{"formula": "Co6Fe5Si", "sg": "Immm, #71", "xc": "r²SCAN", "elastic modulus c11 [GPa]": 385, "elastic modulus c12 [GPa]": 147, "elastic modulus c13 [GPa]": 80.2, "elastic modulus c22 [GPa]": 311, "elastic modulus c23 [GPa]": 148, "elastic modulus c33 [GPa]": 385}
{"formula": "bismuth pentafluoride (BiF5)", "sg": "I4/m, #87", "xc": "r2SCAN+rVV10 shifted to the HSE06 gap", "static index of refraction (electronic only)": 1.65, "electronic contribution to the dielectric constant": 2.72, "refractive index at 589 nm": 1.68, "birefringence Δn at long wavelengths": 0.125, "birefringence at 589 nm": 0.136, "V-number": 29}
{"formula": "AuCuZr", "sg": "I4mm, #107", "xc": "r²SCAN", "free-carrier plasma energy without interband screening [eV]": 2.86, "smallest principal value of unscreened ħω_p [eV]": 2.33, "lowest plasmon energy [eV]": 12.01, "total solar absorptance of an opaque surface [%]": 47, "visible transmittance T_vis at a film thickness of 10 nm [%]": 21, "hyperbolic spectral bandwidth Δ(ħω) [eV]": 0.00}
{"formula": "YNi2Al5", "sg": "Immm", "xc": "r²SCAN", "modulus of elasticity in shear [GPa]": 68.0, "tensile modulus [GPa]": 169, "Poisson's ratio (μ)": 0.24, "density [g/cm³]": 4.39, "bulk modulus of elasticity [GPa]": 109, "elastic anisotropy index Aᵁ": 0.17}
{"formula": "Ta4Fe3", "sg": "P6/mmm", "xc": "r²SCAN", "average interband contribution to Im(ε) in the 800–2500 nm range": 52}
{"formula": "Rh4Ca3Sb4", "sg": "Immm, #71", "xc": "r²SCAN", "average interband contribution to Im(ε) in the 800–2500 nm range": 23}
{"formula": "Al5Pd2Hf", "sg": "I4/mmm, #139", "xc": "r²SCAN", "C_abs/V of a small sphere in water (400–700 nm) [μm²/μm³]": 12, "C_abs/V of a small sphere in water (700–1350 nm) [μm²/μm³]": 3.9}
{"formula": "ordered In0.5Al0.5PSe4", "sg": "P222, #16", "xc": "r2SCAN+rVV10", "avg. Bader charge (In) [e]": 1.13, "avg. Bader charge (Al) [e]": 2.24, "avg. Bader charge (P) [e]": 0.52, "avg. Bader charge (Se) [e]": -0.55}
{"formula": "NiBa2TeO6", "sg": "R-3m, #166", "xc": "HSE06", "computed bandgap [eV]": 4.30}
{"formula": "Pt8As", "sg": "I4/mmm, #139", "xc": "r²SCAN", "Pt 5d PDOS per atom integrated over occupied states": 8.9, "occupied Pt 5d band centre relative to EF [eV]": -3.34, "As 4s PDOS per atom integrated over occupied states": 1.8, "occupied As 4s band centre relative to EF [eV]": -11.12, "As 4p PDOS per atom integrated over occupied states": 3.1, "occupied As 4p band centre relative to EF [eV]": -5.68}
{"formula": "Cr2Na2AsS6", "sg": "C2/m, #12", "xc": "r²SCAN", "EFG Vzz (Na) [×10²¹ V/m²]": -0.43, "Na quadrupolar asymmetry parameter ηQ": 0.29, "magnitude of the Na quadrupole coupling constant [MHz]": 1.09, "frequency of the uppermost Na NQR line [MHz]": 0.550, "EFG Vzz (Cr) [×10²¹ V/m²]": 1.04, "Cr quadrupolar asymmetry parameter ηQ": 0.29}
{"formula": "Li3PaBr2Cl6", "sg": "C2/m", "xc": "r2SCAN+rVV10 shifted to the HSE06 gap", "computed offset of the absorption onset above the band gap [eV]": 0.04, "photon energy at which the direct absorption coefficient reaches 10 μm⁻¹ [eV]": 3.41, "direct contribution to the absorption coefficient at 589 nm [per μm]": 0.00, "photovoltaic efficiency limit of a 0.5 μm film from direct optical transitions [%]": 8.5}
{"formula": "Np2H2I3Cl", "sg": "P3m1, #156", "xc": "r2SCAN+rVV10", "effective valence band density of states (300 K) [per cm³]": 5.3e+20, "E(VB) − E(VB−1) in the spin channel of the valence-band maximum [eV]": 0.00, "energy separation between the spin-up and spin-down valence-band maxima [eV]": 1.61}
{"formula": "Zr8C3O2", "sg": "C2/m, #12", "xc": "r²SCAN", "free-carrier plasma energy without interband screening [eV]": 2.48, "smallest principal value of unscreened ħω_p [eV]": 1.88, "lowest plasmon energy [eV]": 15.97, "total solar absorptance of an opaque surface [%]": 49, "visible transmittance T_vis at a film thickness of 10 nm [%]": 33, "hyperbolic spectral bandwidth Δ(ħω) [eV]": 0.00}
{"formula": "GaSr2GeAs", "sg": "P21/m, #11", "xc": "r2SCAN+rVV10", "reflectance at 450 nm [%]": 38, "reflectance at 550 nm [%]": 38, "reflectance at 633 nm [%]": 37, "reflectance at 650 nm [%]": 37}
{"formula": "Pt2Ni8Si", "sg": "C2/m, #12", "xc": "r²SCAN", "minimum nickel–silicon bond distance d_min [Å]": 2.40, "smallest nickel–nickel separation d_min [Å]": 2.42, "minimum nickel–platinum bond distance d_min [Å]": 2.50}
{"formula": "MoCoRa2O6", "sg": "Fm-3m, #225", "xc": "r2SCAN+U", "EFG Vzz (Ra) [×10²¹ V/m²]": 0.57, "Ra quadrupolar asymmetry parameter ηQ": 0.01, "EFG Vzz (Co) [×10²¹ V/m²]": 9.01, "Co quadrupolar asymmetry parameter ηQ": 0.00, "magnitude of the Co quadrupole coupling constant [MHz]": 91.5, "frequency of the uppermost Co NQR line [MHz]": 19.6}
{"formula": "Ca2Ni3IrGa4", "sg": "P-4m2", "xc": "r²SCAN", "interband ε2 at 3 eV": 8.1, "interband ε2 at 5 eV": 5.4}
{"formula": "GaCuMn", "sg": "P-62m, #189", "xc": "r²SCAN", "Mn 3d PDOS at EF (states/eV/Mn atom)": 0.51, "Cu 3d PDOS at EF (states/eV/Cu atom)": 0.099, "Ga 4s PDOS at EF (states/eV/Ga atom)": 0.049, "Ga 4p PDOS at EF (states/eV/Ga atom)": 0.28}
{"formula": "SrLi2P2O7", "sg": "R32, #155", "xc": "r²SCAN", "minimum phosphorus–oxygen bond distance d_min [Å]": 1.52, "minimum lithium–oxygen bond distance d_min [Å]": 1.86, "minimum strontium–oxygen bond distance d_min [Å]": 2.54}
{"formula": "Bi3Ba7O2", "sg": "I4/mmm, #139", "xc": "r2SCAN+rVV10", "elastic modulus c11 [GPa]": 69.2, "elastic modulus c12 [GPa]": 24.7, "elastic modulus c13 [GPa]": 26.3, "elastic modulus c33 [GPa]": 50.8, "elastic modulus c44 [GPa]": 17.9, "elastic modulus c66 [GPa]": 24.1}
{"formula": "Rh2Sr2Sb", "sg": "C2/c, #15", "xc": "r²SCAN", "bare plasma frequency ωpl [eV]": 1.84, "√⟨v_F²⟩ [×10⁵ m/s]": 3.91, "ρλ [×10⁻¹⁶ Ω m²]": 61.9, "smallest intraband plasma frequency [eV]": 1.28, "Drude plasma energy (maximum over directions) [eV]": 2.54, "figure of merit ρλ along the optimal transport axis [×10⁻¹⁶ Ω m²]": 37.1}
{"formula": "La2ScVS6", "sg": "P21/c", "xc": "r²SCAN", "elastic modulus c11 [GPa]": 103, "elastic modulus c12 [GPa]": 71.6, "elastic modulus c13 [GPa]": 54.4, "elastic modulus c22 [GPa]": 123, "elastic modulus c23 [GPa]": 58.2, "elastic modulus c33 [GPa]": 144}
{"formula": "Sr2Ir2Cu", "sg": "Immm", "xc": "r²SCAN", "heat of formation [eV/atom]": -0.28}